According to HSE06 + SOC, free holes in lithium scandium pyrophosphate (P21) (remark: The holes are so heavy that they may hop rather than move in bands, which the calculation assumes) has a Seebeck coefficient at 900 K and a carrier concentration of 1e+18 cm⁻³ of 826 uV/K, a Seebeck coefficient at 900 K and a carrier concentration of 1e+19 cm⁻³ of 627 uV/K, a Seebeck coefficient at 900 K and a carrier concentration of 1e+20 cm⁻³ of 428 uV/K and a Seebeck coefficient at 900 K and a carrier concentration of 1e+21 cm⁻³ of 226 uV/K. At the r²SCAN + SOC level, electrons in chalcopyrite AgInS2 (I-42d) (remark: The undoped crystal's own electrons and holes change the coefficient by 10 μV/K or more up to 10¹⁸ per cm³ at 900 K, and the second set's often at heavier doping and lower temperature too. Those values hang on the gap, and on giving electrons and holes the same relaxation time. r2SCAN usually makes a gap too narrow. HSE06 gives these bands a gap of 1.48 eV) shows a Seebeck coefficient at 900 K and a carrier concentration of 1e+18 cm⁻³ of -380 uV/K, a Seebeck coefficient at 900 K and a carrier concentration of 1e+19 cm⁻³ of -209 uV/K and a Seebeck coefficient at 900 K and a carrier concentration of 1e+20 cm⁻³ of -78 uV/K. According to r²SCAN + SOC, electrons as charge carriers in CsTaB2O6 (Pmn21) has a Seebeck coefficient at 900 K and a carrier concentration of 1e+18 cm⁻³ of -664 uV/K, a Seebeck coefficient at 900 K and a carrier concentration of 1e+19 cm⁻³ of -466 uV/K, a Seebeck coefficient at 900 K and a carrier concentration of 1e+20 cm⁻³ of -275 uV/K and a Seebeck coefficient at 900 K and a carrier concentration of 1e+21 cm⁻³ of -108 uV/K. According to r²SCAN + SOC, electrons as charge carriers in Ag2Si2O5 (Pbcn) has a Seebeck coefficient at 900 K and a carrier concentration of 1e+18 cm⁻³ of -578 uV/K, a Seebeck coefficient at 900 K and a carrier concentration of 1e+19 cm⁻³ of -381 uV/K, a Seebeck coefficient at 900 K and a carrier concentration of 1e+20 cm⁻³ of -193 uV/K and a Seebeck coefficient at 900 K and a carrier concentration of 1e+21 cm⁻³ of -62 uV/K. According to HSE06 + SOC, free holes in lithium hypophosphite (C2/m) has a Seebeck coefficient at 900 K and a carrier concentration of 1e+18 cm⁻³ of 825 uV/K, a Seebeck coefficient at 900 K and a carrier concentration of 1e+19 cm⁻³ of 626 uV/K, a Seebeck coefficient at 900 K and a carrier concentration of 1e+20 cm⁻³ of 428 uV/K and a Seebeck coefficient at 900 K and a carrier concentration of 1e+21 cm⁻³ of 230 uV/K. According to HSE06 + SOC, holes in Zn2ScSbO6 (R3) has a Seebeck coefficient at 900 K and a carrier concentration of 1e+18 cm⁻³ of 860 uV/K, a Seebeck coefficient at 900 K and a carrier concentration of 1e+19 cm⁻³ of 662 uV/K, a Seebeck coefficient at 900 K and a carrier concentration of 1e+20 cm⁻³ of 463 uV/K and a Seebeck coefficient at 900 K and a carrier concentration of 1e+21 cm⁻³ of 265 uV/K. According to HSE06 + SOC, holes in Li2AlO(BO3) (P21/c) (remark: The holes are so heavy that they may hop rather than move in bands, which the calculation assumes) has a Seebeck coefficient at 900 K and a carrier concentration of 1e+18 cm⁻³ of 841 uV/K, a Seebeck coefficient at 900 K and a carrier concentration of 1e+19 cm⁻³ of 642 uV/K, a Seebeck coefficient at 900 K and a carrier concentration of 1e+20 cm⁻³ of 444 uV/K and a Seebeck coefficient at 900 K and a carrier concentration of 1e+21 cm⁻³ of 243 uV/K. According to r²SCAN + SOC, electrons as charge carriers in BaLa2PdO5 (P4/mbm) (remark: The electrons are so heavy that they may hop rather than move in bands, which the calculation assumes) has a Seebeck coefficient at 900 K and a carrier concentration of 1e+18 cm⁻³ of -838 uV/K, a Seebeck coefficient at 900 K and a carrier concentration of 1e+19 cm⁻³ of -640 uV/K, a Seebeck coefficient at 900 K and a carrier concentration of 1e+20 cm⁻³ of -441 uV/K and a Seebeck coefficient at 900 K and a carrier concentration of 1e+21 cm⁻³ of -238 uV/K. According to HSE06 + SOC, free holes in CaSc2Se4 (P2/m) has a Seebeck coefficient at 900 K and a carrier concentration of 1e+18 cm⁻³ of 591 uV/K, a Seebeck coefficient at 900 K and a carrier concentration of 1e+19 cm⁻³ of 395 uV/K, a Seebeck coefficient at 900 K and a carrier concentration of 1e+20 cm⁻³ of 216 uV/K and a Seebeck coefficient at 900 K and a carrier concentration of 1e+21 cm⁻³ of 91 uV/K. According to HSE06 + SOC, free holes in silver metasilicate (P212121) has a Seebeck coefficient at 900 K and a carrier concentration of 1e+18 cm⁻³ of 769 uV/K, a Seebeck coefficient at 900 K and a carrier concentration of 1e+19 cm⁻³ of 571 uV/K, a Seebeck coefficient at 900 K and a carrier concentration of 1e+20 cm⁻³ of 374 uV/K and a Seebeck coefficient at 900 K and a carrier concentration of 1e+21 cm⁻³ of 187 uV/K. According to HSE06 + SOC, holes in Ga2Se5 (C2/m) has a Seebeck coefficient at 900 K and a carrier concentration of 1e+18 cm⁻³ of 701 uV/K, a Seebeck coefficient at 900 K and a carrier concentration of 1e+19 cm⁻³ of 503 uV/K, a Seebeck coefficient at 900 K and a carrier concentration of 1e+20 cm⁻³ of 308 uV/K and a Seebeck coefficient at 900 K and a carrier concentration of 1e+21 cm⁻³ of 132 uV/K. According to r²SCAN + SOC, free holes in Ta3O7F (Cmmm) has a Seebeck coefficient at 900 K and a carrier concentration of 1e+18 cm⁻³ of 804 uV/K, a Seebeck coefficient at 900 K and a carrier concentration of 1e+19 cm⁻³ of 606 uV/K, a Seebeck coefficient at 900 K and a carrier concentration of 1e+20 cm⁻³ of 408 uV/K and a Seebeck coefficient at 900 K and a carrier concentration of 1e+21 cm⁻³ of 213 uV/K.